Computed values

* the reaction BN* → B* + N* on Ni-terminated δ-Ni2Si(100) (axes b < a < c): rev-vdW-DF2 (remark: this method missed its lab check; the saddle has no imaginary mode on a rigid slab; the surface itself rearranges) energy barrier for the surface reaction from the adsorbed initial state 1.88 eV
* wurtzite AlN (P63mc), P on Al's site, charge -2, P relaxed off the site, no free-carrier scattering, 1e20 defects/cm³, 300 K, relaxation-time approximation: PBEsol (partly with r2SCAN force constants) + T-matrix and Boltzmann transport (remark: the same calculation in r2SCAN missed its lab check on dopants that give free carriers; the defect's scattering is probably a little low) phonon frequency at 50% cumulative lattice thermal conductivity 4.9 THz, Λ_ph at 50% cumulative κ_ph 53 nm
* bixbyite In2O3 (Ia-3, cubic), Au_i center, lowest-energy state along the hop path: HSE (remark: not checked against measurements) P_min (q = +1, E_F at VBM), lowest principal value of the elastic dipole tensor P_ij (P > 0 for expansion) 12.9 eV, median eigenvalue of P_ij for q = +1 and E_F = E_v (positive = lattice expansion) 22.0 eV, P_1 in the +1 charge state for E_F = E_v (elastic dipole principal values ordered P_1 ≥ P_2 ≥ P_3, positive for dilatation of the crystal) 25.1 eV
* 1 ML pseudomorphic Re/Ru(0001): RPBE (remark: the added element's arrangement is assumed) work function φ 5.15 eV
* hydroxylated m-ZrO2(001) at a bridging OH coverage of 7.5 nm⁻², Hf atom (in Cl3Hf; bonded to 3 Cl, and to 3 O of the surface) of the adsorbed product of the step O-H* + HfCl4 → O-HfCl3* + HCl, surface coverage 0.93 nm⁻²: PBEsol ΔSCF on r2SCAN+rVV10 geometries (remark: its lab check passed, but had no case like this; its calibration, in a metal, may not carry over; the product may have lower forms; less sure for a transition metal in a compound) E_B(Hf 4f7/2) (adsorbate-free surface E_vac = 0, calibrated to one experimental line) 21.37 eV
* amorphous 1:2:1 indium-gallium-zinc oxide, O atom (bonded to 2 In, 1 Ga and 1 Zn at 1.86 to 2.26 Å), sample 2, generated by quenching, no defect introduced: r2SCAN with semicore states (remark: such values missed their lab check; a learned potential made the glass) ¹⁷O quadrupolar coupling constant C_Q 3.05 MHz
* dissociative electron attachment to gas-phase TiH yielding H⁻ and Ti: B2GP-PLYP-D3(BJ)//ωB97X-D3(BJ) (remark: not checked against measurements; a ground state's spin is unsure) thermochemical threshold at 0 K 1.59 eV
* cubic NiAl (Pm-3m, cubic), Ge_Ni center, element-rich limits at μ_i = μ_i(pure element) or where a vacancy formation energy reaches zero, other compounds neglected: optB86b-vdW on r2SCAN geometries (remark: not checked against measurements) Ge impurity formation energy in the Ni-rich limit, referenced to bulk Ge 2.36 eV, Ge impurity formation energy in the Al-rich limit, referenced to bulk Ge 1.30 eV
* pair of neutral B and Cs atoms in vacuum, lowest electronic state found, positive when Cs carries the partial positive charge: scalar-relativistic r2SCAN dipole moment at a separation of 1.2 Å 5.70 D, dipole moment at a separation of 1.3 Å 6.25 D, dipole moment at a separation of 1.4 Å 6.64 D, dipole moment at a separation of 1.5 Å 6.82 D, dipole moment at a separation of 1.6 Å 6.80 D, dipole moment at a separation of 1.8 Å 6.60 D
* the reaction Ir(CH2CHCHCH2)(Cp)* + O* → Ir(cyclo[CCHCHCHCH])(CH2CHCHCH2)* + OH* on Ir(211): RPBE//rev-vdW-DF2 (remark: this method puts whole depositions too far uphill) ΔE_r (each adsorbed species calculated separately) -1.73 eV
* bare tungsten(110) versus amorphous SiO2, OH coverage 4.1 nm⁻², initial uptake of isopropoxodimethylaluminium after the inhibitor bis(dimethylamino)dimethylsilane (100 Pa; a full layer wherever it stays), at 10 Pa precursor: transition-state theory on rev-vdW-DF2//r2SCAN+rVV10 (no better than guessing on published processes) (remark: this method missed its lab check on sticking probabilities; first steps on ideal surfaces, not a film's selectivity; one patch of a glass that a learned potential made; the limits are for a further step that takes 1 s or no time; the reference surface relaxed to a lower form; the slab has a lower form; this approach missed its lab check on selectivity; uptake on SiO2 is rough; uptake on W(110) is rough) lower bound on the orders of magnitude by which uptake is faster on W(110) than on SiO2 at 250 °C -8.7, upper limit of log10(R_W(110)/R_SiO2) for uptake at 250 °C -6.7
* gas-phase dissociation GaCl3(NHMe2) → GaCl3 + HNMe2: r2SCAN-D4//ωB97X-D3(BJ) (remark: not checked against measurements) energy required to break the bond at T = 0 K 1.62 eV